Computed values

a-HfO₂/a-InGa₃Zn₂O₈ stack, O vacancy with added N (charge +1; 6.7 Å into the amorphous InGa3Zn2O8 from the interface; nearest its centre are N at 0.0 Å, O at 1.5 Å and Ga at 2.0 Å) in a stack / PBEsol on HSE06 geometries (remark: atoms' shifts narrowly missed their lab check; one small model of the interface; includes a wider rearrangement of the stack) / Zn 2p ΔBE due to the defect (initial state, single atom, r = 3.0 Å from the defect centre): 0.01 eV / initial-state O 1s binding-energy shift caused by the defect (mean over 2 atoms 3.1 Å from the defect's centre, the 3rd highest in value of 3 sorts there): -0.20 eV / defect-induced initial-state O 1s binding-energy shift for one atom 3.1 Å from the defect center (2nd highest value among 3 site types at that distance): 0.01 eV / defect-induced O 1s BE shift without final-state effects (one atom 3.1 Å from the defect center, maximum signed value of the 3 site types there): 0.13 eV / O 1s ΔBE due to the defect (initial state, single atom, r = 3.2 Å from the defect centre): 0.12 eV / O 1s ΔBE due to the defect (initial state, single atom, r = 3.3 Å from the defect centre): 0.06 eV
amorphous indium-gallium oxide (3:1 In:Ga), In atom (bonded to 5 O at 2.07 to 2.24 Å), quenched, defect-free, sample ID 2 / r2SCAN meta-GGA (remark: such values missed their lab check, which had only other elements; a learned potential made the glass) / quadrupole coupling constant C_Q of ¹¹⁵In: 210 MHz / quadrupolar asymmetry: 0.84
bond-breaking step that turns adsorbed CH₂CCHC into adsorbed CH₂CCC plus hydrogen adatom on Ni/Si-terminated NiSi(111) / r²SCAN+rVV10//rev-vdW-DF2 (remark: not checked against measurements) / surface reaction energy ΔE, each adsorbate in its own cell: -0.38 eV
gas-phase dissociative ionization e⁻ + In(NHMe) → In⁺ + NHMe + 2 e⁻ / r²SCAN-D4//ωB97X-D3(BJ) (remark: not checked against measurements) / thermodynamic energy threshold E_thr at 0 K: 8.47 eV
amorphous indium-zinc oxide (1:2 In:Zn), O atom (bonded to 3 In and 1 Zn; to 2 In and 1 Zn without the defect; 3.57 Å from the defect) at an O vacancy holding one H (charge -1; as H on metal; the missing O was bonded to 2 In and 2 Zn; nearest metals Zn at 1.9 Å, Zn at 2.0 Å, In at 2.2 Å, In at 2.4 Å and Zn at 3.3 Å) / LAK on r²SCAN geometries (remark: such values missed their lab check; a learned potential made the glass; it may ionize in a larger cell; metals trap two of the electrons, and in HSE06 such forms are almost never as stable as charge +1) / ¹⁷O quadrupolar coupling constant C_Q: 3.05 MHz
clean amorphous InGaZnO₄ surface, F atom (in ClF2; bonded to Cl, and to In of the surface) of reacted ClF3 (split into ClF2 (on In and O) and F (on Zn)), θ = 0.86 nm⁻² / PBEsol ΔSCF on r²SCAN+rVV10 geometries (remark: its lab check passed, but had no case like this; one small patch, and a learned potential made the glass; other products may be lower; less sure, as electrons probably drifted into a level that the hole pulls down) / E_B(F 1s) (adsorbate-free surface E_vac = 0, calibrated to one experimental line): 690.87 eV
4H-SiC, interstitial Si, 4H polytype, charge 0, on the Si site with 4 C at 1.89 to 1.90 Å, atom: Si with 4 C at 1.88 to 1.95 Å and 1 Si at 2.40 Å, bonded to the defect's own Si / r2SCAN meta-GGA / ground-state partial charge on silicon from Bader analysis: 2.70 e / Si Bader charge variation ΔQ with respect to the perfect lattice: -0.04 e
gas-phase reaction Hf(MeCp)2(CH3)2 + Si(NH2)4 → Hf(NHSi(NH2)3)(MeCp)2(CH3) + CH4, second reactant: a molecular model of an amino group; surface modeled: silicon nitride / PBE0-D3(BJ)//ωB97X-D3(BJ) (remark: not checked against measurements) / enthalpy of the singlet transition state relative to the separated reactants at 298 K: 52.4 kJ/mol